First-principles data

1. Si-site Ti at the (111) twin boundary in NiSi (MnP structure type), one solute per 1.14 nm² of GB, occupying the Si site that is most compressed: DFT-r2SCAN (remark: not checked against measurements) segregation energy from a substitutional site in bulk NiSi (negative if bound) -0.24 eV